Computed values

EuGa2Al2 (I4/mmm, No. 139), neutral vacancy on the Al sublattice (V_{Al}), 25-atom simulation cell by PBEsol+SOC -> electronic DOS in a window of about ±0.4 eV centered on the Fermi energy 1.047 states/eV per atom, total spin magnetic moment of the cell 34.22 μ_B, largest local magnetic moment (spin contribution) 6.494 μ_B, max. abs. orbital moment on a single atom 0.338 μ_B
ordered MgRh2Sn0.5Ge0.5 (P4/mmm, No. 123) by HISS -> electronic DOS in a window of about ±0.4 eV centered on the Fermi energy 0.278 states/eV per atom
RhSbSe4, substitutional P impurity at the Se site (P_{Se}) (next to 1 Rh and 2 Sb) in a sheet, 1 out of 24 by r²SCAN -> ionisation energy 5.76 eV
A15 Nb3Ir, Bi substituting for Ir, 1 in 8 by vdW-DF3-opt2 -> electronic DOS in a window of about ±0.4 eV centered on the Fermi energy 0.845 states/eV per atom
YRu2GeSi, (100) film, about 8 Å thick, with Fe for the outermost Ru by PBEsol+DMFT -> largest screened d-shell local moment in the paramagnetic phase 1.992 μ_B, largest instantaneous d-shell magnetic moment 2.345 μ_B
Pd4NiCuSn2 (Pmmm, No. 47), neutral Sn antisite on the Pd site (Sn_{Pd}) (site 1 of 3), 32-atom simulation cell by r²SCAN -> average outward displacement of the defect's nearest neighbors 0.035 Å, displacement d_max of the most displaced host atom 0.183 Å
RhCuAg7 (Imm2, No. 44) by MACE-MPA-0 (machine-learned potential) -> shear sound speed (polycrystalline) 1.810 km s⁻¹, Debye temperature from elastic constants 235.9 K
Au4Ag3Sn2 (C2/m), (100) surface, 13.1 Å film by r²SCAN -> electronic DOS in a window of about ±0.2 eV centered on the Fermi energy 0.269 states/eV per atom